Simulation summary

At the HSE06-D3(BJ)//r2SCAN+rVV10 level, the etch step (*O)2GeF2 + HCl(g) → (*O)GeClF2 + *OH (HCl breaking the Ge-O back bond; once the site has reacted with 1 HF; Ge in place of the reacting Si atom) on α-cristobalite SiO2(101) surface with 4.9 single silanols/nm² (supercell cross-section 1.63 nm²) (remark: r2SCAN+rVV10 missed its lab check on barriers) shows an activation barrier (from the adsorbed state) of 1.09 eV, a transition-state energy (relative to the separated reactants) of 0.68 eV and a reverse barrier of 1.15 eV.
According to r2SCAN+rVV10, the etch step (*Si)SiF3 + F(g) → *Si• + SiF4(g) (F• breaking the last Si-Si back bond; once the site has reacted with 2 HF) on Si(111) with a full layer of H, one on each top Si atom (1.15 nm^2 surface supercell) (remark: this method missed its lab check on barriers; no saddle was found; semilocal DFT tends to lower or remove radicals' barriers) has an activation barrier (from the start of the path) of 0.00 eV.